Computed values

Q: What does HSE06 hybrid DFT give for a Si dangling bond (backed by three Si, a centre of the Pb family) near the interface of SiO2 layer on Si0.75Ge0.25(110) strained to match silicon in-plane (0.9 Å into the Si0.75Ge0.25 from interface 1, total charge 0, reaction: Si• + H2O → Si-OH + H) (remark: one path at one site in one model; the bonds that change differ from those named; the released atom ends up bonded, not free; not checked against measurements)?
A: The energy of the transition state relative to the neutral dangling bond alone and H2O in the gas is 0.91 eV and the energy of the final state relative to the neutral dangling bond alone and H2O in the gas is 0.16 eV.

Q: What does HISS give for a Si dangling bond (backed by three Si, a centre of the Pb family) near the interface of SiO2 on Si(110) (0.7 Å into the Si from interface 2, total charge 0, reaction: Si• + H2O → Si-OH + H) (remark: one path at one site in one model; the bonds that change differ from those named; the released atom ends up bonded, not free; not checked against measurements)?
A: The energy of the transition state relative to the neutral dangling bond alone and H2O in the gas is 1.38 eV.

Task: estimate the HISS result for the •Ge≡Ge3 defect near the SiO2/Ge(001) interface (0.7 Å into the Ge from interface 1, total charge 0, reaction: Ge• + H2O → Ge-OH + H) (remark: one path at one site in one model; a route with other bond changes is lower; the released atom ends up bonded, not free; an end point may not be fully relaxed; more than one step, with one saddle converged; not checked against measurements).
Answer: energy of the transition state relative to the neutral dangling bond alone and H2O in the gas 2.14 eV